Simulation summary

When rhombohedral HgZnSeTe in R3m is calculated with PBEsol, the arithmetic mean of the Voigt and Reuss shear moduli is 16.97 GPa, the isotropic Young's modulus in the Voigt–Reuss–Hill (VRH) scheme is 45.58 GPa, the elastic constant C11 is 70.80 GPa, the elastic constant C12 is 34.46 GPa, the elastic constant C13 is 34.69 GPa and the elastic constant C33 is 88.84 GPa.
When cubic double perovskite Ba2MgWO6 is calculated with PBEsol, the arithmetic mean of the Voigt and Reuss shear moduli is 80.93 GPa, the isotropic Young's modulus in the Voigt–Reuss–Hill (VRH) scheme is 202.4 GPa, the elastic constant C11 is 221.2 GPa, the elastic constant C12 is 92.32 GPa and the elastic constant C44 is 94.25 GPa.
We ran PET-OMAD-S (machine-learned potential) on zinc blende CdTe and found that its arithmetic mean of the Voigt and Reuss shear moduli is 13.66 GPa, its isotropic Young's modulus in the Voigt–Reuss–Hill (VRH) scheme is 36.88 GPa, its elastic constant C11 is 51.67 GPa, its elastic constant C12 is 35.43 GPa, its elastic constant C44 is 19.36 GPa and its Poisson's ratio from the Hill-averaged bulk and shear moduli is 0.349. When it is measured, the shear modulus is 14.2 GPa, the Young's modulus is 38.1 GPa (literature aggregate value), the C11 is 53.3 GPa (zinc blende), the C12 is 36.9 GPa (300 K), the C44 is 19.9 GPa (cubic, single crystal) and the Poisson's ratio is 0.41 (zincblende).
When cubic K2Te in Fm-3m is calculated with PET-OMAD-S (machine-learned potential), the arithmetic mean of the Voigt and Reuss shear moduli is 6.66 GPa, the isotropic Young's modulus in the Voigt–Reuss–Hill (VRH) scheme is 17.03 GPa, the elastic constant C11 is 22.25 GPa, the elastic constant C12 is 7.98 GPa, the elastic constant C44 is 6.37 GPa and the Poisson's ratio from the Hill-averaged bulk and shear moduli is 0.277.
We ran PET-OMAD-S (machine-learned potential) on rhombohedral CuAl in R-3m and found that its arithmetic mean of the Voigt and Reuss shear moduli is 38.24 GPa, its isotropic Young's modulus in the Voigt–Reuss–Hill (VRH) scheme is 102.6 GPa, its elastic constant C11 is 145.9 GPa, its elastic constant C12 is 86.08 GPa, its elastic constant C13 is 76.49 GPa and its elastic constant C33 is 212.4 GPa. In experiments on CuAl (body-centred orthorhombic), the Young's modulus is 138 GPa.
When cubic AuAgLi2 in Fm-3m is calculated with PET-OMAD-S (machine-learned potential), the arithmetic mean of the Voigt and Reuss shear moduli is 16.20 GPa, the isotropic Young's modulus in the Voigt–Reuss–Hill (VRH) scheme is 44.52 GPa, the elastic constant C11 is 62.72 GPa, the elastic constant C12 is 57.29 GPa, the elastic constant C44 is 41.86 GPa and the Poisson's ratio from the Hill-averaged bulk and shear moduli is 0.374.
When full-Heusler LiIrGa2 (9 GPa) is calculated with PET-OMAD-S (machine-learned potential), the arithmetic mean of the Voigt and Reuss shear moduli is 38.12 GPa, the isotropic Young's modulus in the Voigt–Reuss–Hill (VRH) scheme is 106.5 GPa, the elastic constant C11 is 180.4 GPa, the elastic constant C12 is 166.2 GPa, the elastic constant C44 is 95.60 GPa and the Poisson's ratio from the Hill-averaged bulk and shear moduli is 0.396.
We ran PBEsol on tetragonal ordered Si0.5Ge0.25Sn0.25 in P-4m2 (-1% (001) biaxial strain) and found that its arithmetic mean of the Voigt and Reuss shear moduli is 45.96 GPa, its isotropic Young's modulus in the Voigt–Reuss–Hill (VRH) scheme is 114.0 GPa, its elastic constant C11 is 142.9 GPa, its elastic constant C12 is 25.90 GPa, its elastic constant C13 is 49.62 GPa and its elastic constant C33 is 123.5 GPa.